DFT results

ωB97X-D3(BJ) predicts that the gas-phase conversion of SnCl₃F to SnCl₂F₂ via protonolysis by HF with release of HCl has a Sn-Cl distance (reacting bond in the first reactant) of 2.27 Å, a Sn-Cl Mayer bond order (reacting bond in the first reactant) of 1.06, a Hirshfeld charge on the Sn in the first reactant of 0.65 e, a H-F distance (reacting bond in the second reactant) of 0.93 Å and a H-F Mayer bond order (reacting bond in the second reactant) of 0.97.